Calculated properties

When positive charge carriers (holes) in Al2BiAs (space group No. 122) is calculated with HSE06 + SOC, the Seebeck coefficient at 600 K (doping 1e+18 per cm³) is 542 μV/K, the Seebeck coefficient at 600 K (doping 1e+19 per cm³) is 348 μV/K, the Seebeck coefficient at 600 K (doping 1e+20 per cm³) is 177 μV/K and the Seebeck coefficient at 600 K (doping 1e+21 per cm³) is 62 μV/K.